Calculated properties

In4Se3S in P63mc by r2SCAN meta-GGA => magnetic moment per atom 0.00 μB per atom
Li3Cu2Zn4 in P-3m1 by r2SCAN meta-GGA => ρ(300 K) for 8 nm × 8 nm wire (r2SCAN, SOC-corrected where applicable) 14.5 μΩ cm, Drude relaxation time at 300 K 11.5 fs, phonon contribution to the resistivity at 77 K from Ziman's formula with the r2SCAN functional and any spin-orbit coupling (SOC) correction 1.16 μΩ cm, unscreened plasma frequency ωp from the r²SCAN functional 7.72 eV, d ln ρe-ph/dT at T = 300 K (r2SCAN, SOC-corrected where applicable) 0.370 % per K, resistivity anisotropy ρ_max/ρ_min (r2SCAN, with any spin-orbit correction) 1.55
Li4Ni(AsO4)2 in P21/c by Boltzmann equation in r2SCAN+U => proportion of κ_lat due to intermode phonon tunnelling at 300 K (Boltzmann transport, r²SCAN+U) 24.00 %, mean fractional phonon linewidth ⟨Γ/ω⟩ at T = 300 K from r²SCAN+U 2.5 %
Ga2SiTe in I-42d, no. 122 by Meep, on r2SCAN with the gap of HSE06 => wire grid polarizer contrast ratio at 193 nm 15.9 dB, WGP transmittance at 193 nm 34 %
LiScVO4 in Imma, no. 74 by r2SCAN meta-GGA => largest site-resolved magnetic moment 0.75 μ_B, magnetic polarization J 0.00 T, energy change from FM to the most stable non-FM ordering -18 meV per magnetic atom
Y3Ru2Hg in P-3m1, no. 164 by r2SCAN+rVV10 => formation energy from the elements -0.38 eV atom⁻¹
Ba3O2Cl in P-3m1, no. 164 by phonons alone in r2SCAN, at 300 K => electron λ_mfp (300 K, r2SCAN) 4.9 nm
BiScS2 in R-3m by Meep, on r2SCAN+rVV10 => wire grid polarizer contrast ratio at 248 nm 22.8 dB, WGP transmittance at 248 nm 44 %
perovskite LaZrO2N by r2SCAN meta-GGA => bulk modulus B0 182 GPa
rock-salt YSb by the Boltzmann equation for a metal (r2SCAN, scaled by Ziman's formula, with PBEsol's spin-orbit correction) => phonon contribution to the resistivity at 77 K from Ziman's formula with the r2SCAN functional and any spin-orbit coupling (SOC) correction 4.35 μΩ cm
InV2O6 in P-1 by r2SCAN+U => formation energy from the elements -2.26 eV atom⁻¹
MgSb4Te7 in P-3m1, no. 164 by r2SCAN+rVV10 => phonon MFP at 50% of cumulative κL at 300 K from the Boltzmann transport equation with r2SCAN 10.8 nm, isotopically pure average lattice thermal conductivity at 300 K (r2SCAN, BTE) 1.26 W/mK, relative weight of four-phonon processes in the scattering of heat-conducting phonons at 300 K (r2SCAN Boltzmann transport) 8.7 %, r2SCAN-BTE phonon thermal conductivity at 300 K, maximised over all directions 1.66 W/mK
CuTlAs in P4/nmm, no. 129 by G0W0@r2SCAN => inelastic lifetime τ of 2 eV electrons in the G0W0 approximation 10.1 fs, inelastic mean free path (IMFP) of 2 eV electrons from G₀W₀ 7.1 nm, inelastic mean free path (IMFP) of 5 eV electrons from G₀W₀ 1.43 nm, G0W0 hole lifetime at 2 eV 5.1 fs, hot-hole inelastic mean free path λh at 2 eV from one-shot GW 1.8 nm
alpha-MgSO4 by r2SCAN meta-GGA => mass per unit volume 3.02 g/cc, formation energy with respect to competing phases -79 meV/atom, energy of cohesion 4.79 eV atom⁻¹; vs experimental value: density 2.96 g/cm³ (orthorhombic); MgSO4 (phase not stated): cohesive energy 2708.1 kJ/mol, or 4.6779 eV per atom (298 K)
LaCoGe2 in Cmcm, no. 63 by r2SCAN meta-GGA => mass per unit volume 7.34 g/cc, formation energy with respect to competing phases -22 meV/atom, energy of cohesion 4.76 eV atom⁻¹, N(EF) 0.34 per eV per atom
TiV2O7 in Pa-3, no. 205 by r2SCAN+U => mass per unit volume 2.76 g/cc, formation energy with respect to competing phases -17 meV/atom
Mg3ZnTe4 in P-43m, no. 215 by r2SCAN0 => volume per atom 32.1 Å³ per atom
Hf7ZrO16 in P-1, no. 2, (1 -3 1) surface by r2SCAN meta-GGA => surface energy σ 1.45 J/m2
NbCoB2 in Pnma, no. 62, (1 1 0) surface by r2SCAN meta-GGA => work function Φ 4.32 eV
In3AlO6 in R-3, no. 148, temperature: 300 by Boltzmann equation in PET-MAD, on a structure that the potential relaxed and DFT didn't => off-diagonal fraction κOD/κL at 300 K (phonon Boltzmann transport, MLFF) 3.78 %, Γ_4ph/Γ_total of heat-carrying modes (300 K, BTE, ML potential) 2.5 %, phonon mean free path at 50% cumulative lattice thermal conductivity at 300 K (BTE, machine-learning potential) 102.1 nm, a-axis lattice thermal conductivity at 300 K (BTE, machine-learned potential) 14.10 W/mK, b-axis lattice thermal conductivity at 300 K (machine-learned interatomic potential, phonon BTE) 14.10 W/mK, c-axis lattice thermal conductivity at 300 K from the Boltzmann transport equation with a machine-learned potential 10.93 W/mK
Mg2Si2Sb3P in C2, no. 5 by HSE06 hybrid DFT => theoretical bandgap 1.39 eV
MnFe3Al4 in P4/mmm, no. 123 by r2SCAN meta-GGA => shear modulus 72 GPa, elastic modulus 182 GPa
Zn5Se4S in I-4, no. 82 by HSE06 hybrid DFT => volume per atom 22.5 Å³ per atom
Mg3CdS4 in P-43m by r2SCAN meta-GGA => shear modulus 20 GPa, elastic modulus 54 GPa